Simulation summary

Compound; Space group; Case; Method; Remark; Result
Cr1 Fe1 Mn2; Fm3̄m; -; WC; doubtful: it includes the strain energy of another functional's geometry; formation energy per atom 0.13 eV/atom
Bi1 Ca2 O6 Os1; R3̄; (0001)-plane biaxial strain: -2%; HSE12; -; magnetic moment per atom 0.30 μ_B/atom
L12 TaCo₃; Pm3̄m; -; HSE06; -; computed band gap 0.00 eV
Cr7 Ta1; I4/mmm; at 6 GPa; r2SCAN; -; "average DOS within approximately ±0.2 eV of the Fermi level 0.559 states/eV per atom; isotropic shear modulus μ (Hill approximation) 122.4 GPa; VRH-averaged elastic modulus E 321.1 GPa; stiffness matrix element C11 432.4 GPa; stiffness matrix element C12 253.2 GPa; stiffness matrix element C13 168.6 GPa"